First-principles data

crystal; case; functional; ⟨d(Pt–Cl)⟩ [Å]; average Pt–O distance to the hydroxo ligands [Å]; number of hydrogen bonds accepted from the solute by outer-shell water molecules; number of hydrogen bonds accepted from outer-sphere water molecules
aqueous [PtCl2(OH)2]²⁻; square planar, singlet; B3LYP-D4/C-PCM with 12 explicit outer waters; 2.360; 2.040; 1; 8